| formula | theory | minimum atom–atom distance between film and substrate [Å] | interface dipole (ID) [eV] |
|---|---|---|---|
| AlInN2 (010) [wurtzite (10-10)] covered by Re (0001) | r²SCAN+rVV10 | 1.95 | 1.08 |
| NaHF2 (01-12) covered by TiGa3 (001) | r²SCAN+rVV10 | 2.11 | 2.48 |
| Mg3Nb6O11 (01-12) covered by NbB (010) | r²SCAN+rVV10 | 2.01 | 1.32 |
| Rb2ZnCl4 (010) covered by CuSe2 (010) | r²SCAN+rVV10 | 2.51 | 0.20 |
| CdO (100) covered by Mo3Ga (100) | r²SCAN+rVV10 | 1.97 | 0.10 |
| P-6m2 MoP(0001) on R-3c Fe2O3(0001) | r²SCAN+rVV10 | 2.01 | 0.67 |
| Pm-3m Ni3Si(111) on P4/nmm SrHBr(001) | r²SCAN+rVV10 | 2.45 | 1.32 |
| Ca3WO6 (010) covered by MgPd (110) | r²SCAN+rVV10 | 1.96 | 1.06 |